DFT results

| Compound | Symmetry | System | Functional | Remark | Result |
|---|---|---|---|---|---|
| gas-phase unimolecular decomposition of the AsOCl$_{3}$ cation to AsOCl$_{2}$ + Cl⁺ | - | - | ωB97M-V//ωB97X-D3(BJ) | not checked against measurements | D(0 K) 5.24 eV |
| removal of OH from gaseous SnCl$_{2}$(OH) to leave SnCl$_{2}$ | - | - | B2GP-PLYP-D3(BJ)//ωB97X-D3(BJ) | not checked against measurements | bond strength (BDE, 0 K) 1.76 eV |
| amorphous indium gallium zinc oxide with an atomic ratio of In:Ga:Zn = 1:1:2 | - | O atom (of a hydroxyl; neighbours Ga at 1.88 Å (which has 4 O), Zn at 2.04 Å (4 O); H at 0.981 Å; 0.98 Å from the defect) at interstitial H (charge +1; as a hydroxyl; nearest metals Ga at 2.3 Å, Zn at 2.4 Å, Ga at 2.7 Å, Zn at 2.9 Å and Ga at 3.6 Å) | DFT (r2SCAN) | such values missed their lab check; a learned potential made the glass | oxygen-17 quadrupolar coupling C_Q 7.35 MHz; EFG asymmetry parameter η 0.57 |
| the reaction SiH2N(CH3)2* → SiHN(CH3)2* + H* on Mo(321) | - | - | rev-vdW-DF2 | not checked against measurements | Δ$_{r}$E for separately adsorbed species -0.54 eV |
| (101) face of alpha-cristobalite (SiO$_{2}$) bearing 4.9 silicon-bonded CH$_{3}$ groups per square nanometer | - | O atom (in CO; bonded to C) of reacted CO (turned into C2H3O (with CH3 from the slab, on Si)), coverage 0.61 per nm² | r2SCAN ΔSCF on r2SCAN+rVV10 geometries | its lab check passed, but had no case like this; other products may be lower | oxygen 1s ionisation energy referred to the adsorbate-free surface's vacuum level after calibration against a single measured line 536.82 eV; XPS chemical shift of O 1s from the substrate component 0.00 eV; O 1s core-level shift excluding final-state screening, relative to the same line of the substrate 0.20 eV; ΔBE_final(O 1s) vs. substrate peak -0.20 eV |
| gas-phase protolysis MoO2Cl2 + HN(CH3)2 → MoO2(N(CH3)2)Cl + HCl | - | - | PBE0-D3(BJ)//ωB97X-D3(BJ) | the same calculation in ωB97M-V missed its lab check on transition metals' reaction enthalpies | molar reaction enthalpy Δ$_{r}$H at T = 298 K 8.3 kJ/mol |
| Al$_{0.67}$Sc$_{0.33}$N in the NaCl (B1) structure containing 8.33% indium on the metal sites | - | stress-free, one quasi-random Al28Sc16In4N48 cell | r2SCAN+rVV10 | - | unit-cell volume per cation site 19.46 Å3 |
| a-InGaZnO$_{4}$ model prepared by cooling at 3 K/ps | - | O atom (neighbours Ga at 1.80 Å (which has 4 O), Zn at 1.94 Å (4 O), Zn at 1.95 Å (4 O)), defect-free, quenched sample 1, 1 eV broadening, energy scale calibrated to ZnO's measured peak | LAK with a full core hole on r2SCAN geometries | such values missed their lab check; a learned potential made the glass | photon energy at which the O K-edge absorption cross section first reaches 0.25 Mb 532.22 eV; center of mass of the O K-edge XAS spectrum between 528 and 548 eV 538.66 eV; X-ray absorption peak energy E$_{p}$ (O K edge, 1st of 3 peaks) 534.3 eV; absorption peak position E$_{peak}$ at the O K edge (peak 2 of 3) 536.4 eV; O K-edge XANES peak position (peak 3 of 3) 544.9 eV |
| gaseous RuOI | - | name: iodooxoruthenium | ωB97M-V//ωB97X-D3(BJ) | a ground state's spin is unsure; spin-contaminated; lacks the spin-orbit correction | cation energy change on optimisation from the neutral molecule's geometry -0.33 eV |
| CH$_{3}$NCH$_{2}$(a) → CH$_{3}$NCH(a) + H(a) on the Al-terminated (100) face of RuAl | - | - | optB88-vdW//rev-vdW-DF2 | the same calculation in rev-vdW-DF2 missed its lab check | forward barrier E$_{a}$,fwd, referenced to the adsorbed reactant 0.50 eV; transition-state level on the energy profile, with the gas-phase reactant as zero -1.22 eV |
| Re(0001) with 1.0 Cl per nm² on its terrace | - | etch step *ReCl2 + *Cl → ReCl3(g) (the Re is an adatom, and takes Cl from the terrace), 1.05 nm² cell | r2SCAN+rVV10 | - | r(Re-Cl) at the TS, bond formed 2.76 Å; Re-Cl interatomic distance at the saddle point, shorter of two bonds the reaction breaks 3.38 Å; r‡(Re-Cl), longer of two cleaved bonds 4.37 Å; lower bound on the imaginary frequency of the transition state 73 1/cm |
| gas-phase dissociative attachment (e + MgH(OH) → OH⁻ + MgH) | - | - | PBE0-D3(BJ)//ωB97X-D3(BJ) | not checked against measurements | thermochemical onset at 0 K 2.90 eV |
| the gas-phase dissociation AlCl2(OH2)⁻ (in loosely held pieces) → AlCl(OH2)⁻ (as loosely held pieces) + Cl | - | - | ωB97M-V//ωB97X-D3(BJ) | not checked against measurements | D(0 K) 5.33 eV |
| diamond cubic Si | Fd-3m | Sc on Si's site, net spin 0 μB at charge +1 and 1 μB at charge 0, in a metastable form at charge 0 | DD-r2SCAN | it has rearranged away from the named sites; such values missed their lab check | PL FWHM (0 K, electron capture, initial charge +1) 0.09 eV; 0 K emission peak width (FWHM) for capture of a VBM hole by the 0 charge state 0.11 eV |
| gas-phase dissociation Ge(NMe2)3 → Ge(NMe2)2 + NMe2 | - | - | PBE0-D3(BJ)//ωB97X-D3(BJ) | not checked against measurements | bond strength (BDE, 0 K) 1.06 eV |
| fluorinated m-ZrO$_{2}$(-111) with 18.0 F/nm² | - | reaction Zr* + 4 F* + 4 HBr(g) → Zr vacancy + ZrBr4(g) + 4 HF(g) at a top Zr atom (originally bonded to already come out onto the surface, 6.4 Å from its site, and has 6 F), in a rebuilt form of the surface, 1.33 nm² cell | HSE06-D3(BJ)//r2SCAN+rVV10 | r2SCAN+rVV10 missed its lab check on which materials etch; the surface has many rebuilt forms, and lower ones may exist; the surface is metastable, as it has a lower form | overall reaction energy per removed atom 2.86 eV |